Computed values

| Formula | Symmetry | Case | Theory | O–O–Si bond angle [deg] |
|---|---|---|---|---|
| alpha-quartz SiO2 | P3221 | F on O's site next to a vacancy of Si, charge -1, C1 symmetry, atom: the defect's O, with 1 O and 1 Si as neighbours | r2SCAN | 109 |